DFT results

A C atom (in C4H12N2Si; bonded to 3 H and N; one of 4 alike) of reacted SiH2(NMe2)2 (split into C4H13N2Si (on Ru) and H (on Ru)) on clean (0001) surface of ruthenium (coverage 0.99 per nm²) was studied in r2SCAN on r2SCAN+rVV10 geometries (remark: other products may be lower; the hole is probably overscreened in this small cell; a charge-transfer final state, so the main line may lie higher), where its QTAIM charge of C in the presence of the core hole, including the hole's charge equals -0.77 e and its adsorbate Bader electron gain in the core-hole state (overstates charge transfer) equals 0.55.
Within r2SCAN molecular dynamics, one impact of a neutral 15 eV Ar atom on monoclinic HfO$_{2}$(-111) after fluorination to a coverage of 18.3 F/nm² (incident along the normal, aimed at a point 0.1 Å from the highest atom, which is F, on a line that passes 0.08 Å from F 1.8 Å above the top and 0.69 Å from Hf at the top, slab at 0 K, at the moment of the greatest force on the projectile) (remark: one trajectory, not a mean) is found to have an instantaneous force on the projectile of 20.6 eV/Å, a nearest-neighbour projectile–F separation d$_{NN}$ of 1.67 Å and a projectile depth below the topmost host atom (negative if above) of -3.11 Å.